First-principles data

formula; space group; method; result
AlYN2; I-42d; r2SCAN meta-GGA; "crystal density 4.69 g cm⁻³; energy above the lowest-energy combination of other phases 257 meV per atom; cohesive energy 5.86 eV/atom"
GaCdON; Pca21; DD-r²SCANH with spin-orbit coupling; computed electronic band gap 1.99 eV